{"compound": "double perovskite Ba2TmOsO6", "method": "r2SCAN", "volume per atom [Å³/atom]": 14.3}